Task: estimate the DFT-PBEsol result for the (11-20) hexagonal V2CGe surface (space group P6_3/mmc, hexagonal) (4.5 Å film).
Answer: specific surface energy 2.75 J/m²